[v2-sregTM] MgScZr2, film, in (110) orientation,, around 9 angstroms thick, outermost magnesium swapped out for cadmium: density of states within about 0.2 eV of the Fermi level = 1.377 states/eV per atom
[GGA-PBEsol] (0 1 0) La6PS5 surface (C2/m), 18.6 Å thin film: density of states within about 0.2 eV of the Fermi level = 0.465 states/eV per atom
[r2SCAN+SOC] BaZn2Bi2 (P-3m1): density of states within about 0.2 eV of the Fermi level = 0.079 states/eV per atom
[GGA-PBEsol] WC-type HfS: density of states within about 0.2 eV of the Fermi level = 0.068 states/eV per atom
[r2SCAN-L] RuRh3 (I4/mmm): density of states within about 0.2 eV of the Fermi level = 1.292 states/eV per atom, mean Fermi velocity = 4.675 10⁵ m/s
[WC] Sr2Pd2Bi3 (C2/m): density of states within about 0.2 eV of the Fermi level = 0.494 states/eV per atom
[TM] Pd2Si (P4/nmm), (100) surface, 5.6 Å film: density of states within about 0.2 eV of the Fermi level = 0.439 states/eV per atom
[SG4] LaNbSi3 (P6_3/mmc): density of states within about 0.2 eV of the Fermi level = 0.518 states/eV per atom
[GGA-PBEsol] BaY3Ru, (001) film, about 13 Å thick (on the ordered crystal's own axes), with La for the outermost Ba: density of states within about 0.2 eV of the Fermi level = 1.195 states/eV per atom, spin polarisation near the Fermi level = 21.57 %, largest spin moment on one atom = 0.487 μB
[HSE12] (1 0 0) In8Sn3 surface (C2/m), 10.2 Å thin film: density of states within about 0.2 eV of the Fermi level = 0.316 states/eV per atom
[r2SCAN+SOC] (0 1 0) Au3In2Sb surface (Cmcm), 11.1 Å thin film (remark: doubtful): density of states within about 0.2 eV of the Fermi level = 0.448 states/eV per atom
[OFR2] GaAlNAs (Pmn2_1): density of states within about 0.2 eV of the Fermi level = 0.074 states/eV per atom
[r2SCAN+SOC] (10-10) Zr3IrGa5 surface (P-62m), 23.0 Å thin film: density of states within about 0.2 eV of the Fermi level = 0.340 states/eV per atom
[GGA-PBEsol] Ru4FeGa5 (P4/mmm): density of states within about 0.2 eV of the Fermi level = 0.908 states/eV per atom, spin polarisation near the Fermi level = -17.31 %, shear modulus (Hill average) = 93.78 GPa, Young's modulus (Hill average) = 243.4 GPa, elastic constant C11 = 274.9 GPa, elastic constant C12 = 139.9 GPa
[r2SCAN+D3(BJ)] (1 1 0) rock-salt ScSe surface, 3.8 Å thin film: density of states within about 0.2 eV of the Fermi level = 0.947 states/eV per atom
[r2SCAN meta-GGA] Sc3Cu3SiGe2 (P-62m): density of states within about 0.2 eV of the Fermi level = 0.161 states/eV per atom
[mBEEF] Y2ZnAl (Fm-3m): density of states within about 0.2 eV of the Fermi level = 0.540 states/eV per atom, mean Fermi velocity = 4.254 10⁵ m/s
[r2SCAN meta-GGA] (1 0 0) TaFe2Pt surface (I-4m2), 5.6 Å thin film: density of states within about 0.2 eV of the Fermi level = 0.917 states/eV per atom, spin polarisation near the Fermi level = -39.48 %, largest spin moment on one atom = 2.988 μB
[DFT-LDA] (1 0 0) HfRuPtSi2 surface (I-4m2), 3.9 Å thin film (remark: doubtful): density of states within about 0.2 eV of the Fermi level = 0.413 states/eV per atom
[r2SCAN+rVV10] CrB-type MnB: density of states within about 0.2 eV of the Fermi level = 0.311 states/eV per atom, mean Fermi velocity = 3.380 10⁵ m/s, spin polarisation near the Fermi level = 9.87 %, largest spin moment on one atom = 2.214 μB
[DFT-LDA] (10-10) SrMgPd2 surface (R-3m), 7.8 Å thin film (remark: doubtful): density of states within about 0.2 eV of the Fermi level = 0.518 states/eV per atom
[GGA-PBEsol] Ta5W4Ru, film, in (110) orientation,, around 9 angstroms thick, outermost ruthenium swapped out for nickel: density of states within about 0.2 eV of the Fermi level = 0.821 states/eV per atom
[r2SCAN meta-GGA] MoNi2Zn, film, in (110) orientation,, around 7 angstroms thick, outermost molybdenum swapped out for tungsten: density of states within about 0.2 eV of the Fermi level = 0.638 states/eV per atom
[r2SCAN+rVV10] Sc2Au2Zn3 (C2/m), (100) surface, 4.4 Å film: density of states within about 0.2 eV of the Fermi level = 0.671 states/eV per atom
[HSE06 hybrid DFT] (0 0 1) Mg2IrZn2 surface (C2/c), 13.2 Å thin film: density of states within about 0.2 eV of the Fermi level = 0.180 states/eV per atom
[optB88-vdW] (1 1 0) BaSr2Zn surface (P4/mmm), 5.6 Å thin film (remark: doubtful): density of states within about 0.2 eV of the Fermi level = 0.776 states/eV per atom
[DFT-LDA] MgYPt2 (Fm-3m): density of states within about 0.2 eV of the Fermi level = 0.477 states/eV per atom, mean Fermi velocity = 7.555 10⁵ m/s
[r2SCAN+D3(BJ)+SOC] (1 0 1) ScPt5Zn4 surface (P4/mmm), 11.4 Å thin film: density of states within about 0.2 eV of the Fermi level = 0.292 states/eV per atom
[r2SCAN meta-GGA] TaGa2Al, film, in (100) orientation,, t_film ≈ 11 Å, surface ∥ parent {110}_tet, Sn replacing the outermost Al: density of states within about 0.2 eV of the Fermi level = 0.374 states/eV per atom
[mBEEF] (10-11) Pd2AuBi4 surface (R-3m), 11.8 Å thin film (remark: doubtful): density of states within about 0.2 eV of the Fermi level = 0.309 states/eV per atom
[HSE06 hybrid DFT] Zr2InN (R-3m): density of states within about 0.2 eV of the Fermi level = 0.347 states/eV per atom, mean Fermi velocity = 4.646 10⁵ m/s
[GGA-PBEsol] Sc3MnNi2 (P4/mmm): density of states within about 0.2 eV of the Fermi level = 0.898 states/eV per atom, spin polarisation near the Fermi level = -40.53 %, shear modulus (Hill average) = 49.29 GPa, Young's modulus (Hill average) = 127.7 GPa, elastic constant C11 = 171.0 GPa, elastic constant C12 = 75.11 GPa